First-principles data

| Formula | Symmetry | System | Functional | Calculated band gap Eg [eV] | measured |
|---|---|---|---|---|---|
| orthorhombic TaCoIr | Cmcm, No. 63 | same cell size and shape as TaCoNi | WC | 0.00 | - |
| rhombohedral silver gallium sulfide (AgGaS2) | R3m, No. 160 | same cell size and shape as AgAlS2 | DFT-r2SCAN | 1.00 | unstrained AgGaS2 (I-42d): band gap 2.6 eV |
| orthorhombic ordered In0.2Al0.8P0.8Sb0.2 | Imm2, No. 44 | - | DFT-HSE06 | 0.79 | - |
| SrIn6Zn4 | P-6m2 | - | HISS | 0.00 | - |
| tetragonal CeRu2As2 | I4/mmm, No. 139 | +1% equibiaxial strain in (001) | DFT (LDA) | 0.00 | - |
| trigonal GaSnO3 | P-31m, No. 162 | - | DD-r2SCANH | 3.74 | - |
| monoclinic C5H13Cl3N2Zn | P2_1, No. 4 | - | HSE06+D3 | 6.64 | - |
| tetragonal Sn3FeNi12 | P4/mmm, No. 123 | - | DFT-PBEsol | 0.00 | - |